Calculated properties

According to DFT-LDA, trigonal TiNbN2 in P-3m1 has a density of states within about 0.2 eV of the Fermi level of 0.379 states/eV per atom.
According to PBE+SOC, trigonal MoTiC2 in P-3m1 has a density of states within about 0.2 eV of the Fermi level of 0.497 states/eV per atom and a mean Fermi velocity of 3.076 10⁵ m/s.
According to DFT-LDA, tetragonal CaRu2As2 in I4/mmm has a density of states within about 0.2 eV of the Fermi level of 0.301 states/eV per atom.
At the r²SCAN level, L12 HfIr3 (+1.2% (001) biaxial strain) shows a density of states within about 0.2 eV of the Fermi level of 0.649 states/eV per atom, a mean Fermi velocity of 5.125 10⁵ m/s, a Drude plasma energy (mean over directions) of 5.901 eV, a Drude plasma energy (in the basal plane) of 5.749 eV, a Drude plasma energy (along c) of 6.194 eV and a resistivity times mean free path, ρλ (mean over directions) of 8.383 10⁻¹⁶ Ω m².
At the GGA-PBEsol level, CuCd in P4/mmm shows a density of states within about 0.2 eV of the Fermi level of 0.256 states/eV per atom, a mean Fermi velocity of 13.84 10⁵ m/s, a shear modulus (Hill average) of 27.89 GPa, a Young's modulus (Hill average) of 77.08 GPa, an elastic constant C11 of 124.4 GPa and an elastic constant C12 of 98.52 GPa.
According to GGA-PBEsol, rock-salt TiC in Fm-3m (-1.2% biaxial strain in the (001) plane) has a density of states within about 0.2 eV of the Fermi level of 0.148 states/eV per atom, a Drude plasma energy (mean over directions) of 3.637 eV, a Drude plasma energy (in the basal plane) of 3.647 eV, a Drude plasma energy (along c) of 3.618 eV, a resistivity times mean free path, ρλ (mean over directions) of 23.11 10⁻¹⁶ Ω m² and a resistivity times mean free path, ρλ (in the basal plane) of 23.17 10⁻¹⁶ Ω m².
At the DFT-LDA level, tetragonal Ti2VCN2 in I4/mmm shows a density of states within about 0.2 eV of the Fermi level of 0.393 states/eV per atom.
At the r²SCAN level, tetragonal W3Nb2 in I4/mmm shows a density of states within about 0.2 eV of the Fermi level of 0.495 states/eV per atom, a shear modulus (Hill average) of 103.6 GPa, a Young's modulus (Hill average) of 273.8 GPa, an elastic constant C11 of 440.8 GPa, an elastic constant C12 of 168.0 GPa and an elastic constant C13 of 166.2 GPa.
At the PW91 level, hexagonal ZnSe in P63/mmc (remark: doubtful) shows a density of states within about 0.2 eV of the Fermi level of 0.092 states/eV per atom.
At the GGA-PBEsol level, L12 Ni3Ge in Pm-3m (remark: doubtful) shows a density of states within about 0.2 eV of the Fermi level of 0.476 states/eV per atom.
At the GGA-PBEsol level, B1 LaP (at 8 gigapascals) shows a density of states within about 0.2 eV of the Fermi level of 0.151 states/eV per atom, a mean Fermi velocity of 3.799 10⁵ m/s, a shear modulus (Hill average) of 50.76 GPa, a Young's modulus (Hill average) of 131.6 GPa, an elastic constant C11 of 253.2 GPa and an elastic constant C12 of 34.64 GPa.
According to optB88-vdW, TaWMoC2 in R3m has a density of states within about 0.2 eV of the Fermi level of 0.537 states/eV per atom.